AlSb (aluminum antimonide) [P3m1], V_Sb⁰, under +1% of biaxial strain in the (0001) plane, 36-atom cell by SCAN → theoretical E_LUMO − E_HOMO 0.000 eV